DFT results

| compound | space group | case | functional | remark | result |
|---|---|---|---|---|---|
| cobalt monosilicide (CoSi) | P213, #198 | substitutional H (H_Co) in the off-centre configuration | DFT-PBEsol | not checked against measurements | formation energy relative to the most stable H site in the extreme Co-rich limit, where a native defect has zero formation energy 2.00 eV; formation energy relative to the most stable H site in the extreme Si-rich limit, where a native defect has zero formation energy 0.00 eV; formation energy relative to the most stable H site, at the midpoint of the chemical potential range 0.73 eV |
| trimolybdenum silicide (Mo3Si) | Pm-3n, #223 | substitutional H (H_Mo) in the off-centre configuration | RPBE | not checked against measurements | formation energy relative to the most stable H site in the extreme Mo-rich limit, where a native defect has zero formation energy 1.38 eV; formation energy relative to the most stable H site in the extreme Si-rich limit, where a native defect has zero formation energy 0.52 eV; formation energy relative to the most stable H site, at the midpoint of the chemical potential range 0.95 eV |
| tantalum disilicide (TaSi2) | P6222, #180 | interstitial hydrogen | DFT-PBEsol | not checked against measurements | formation energy relative to the most stable H site in the extreme Ta-rich limit, where a native defect has zero formation energy 0.00 eV; formation energy relative to the most stable H site in the extreme Si-rich limit, where a native defect has zero formation energy 0.52 eV; formation energy relative to the most stable H site, at the midpoint of the chemical potential range 0.00 eV |
| TiSi | Pnma | off-center H on Si's site | DFT-r2SCAN | not checked against measurements | formation energy relative to the most stable H site in the extreme Ti-rich limit, where a native defect has zero formation energy 0.00 eV; formation energy relative to the most stable H site in the extreme Si-rich limit, where a native defect has zero formation energy 3.01 eV; formation energy relative to the most stable H site, at the midpoint of the chemical potential range 1.25 eV |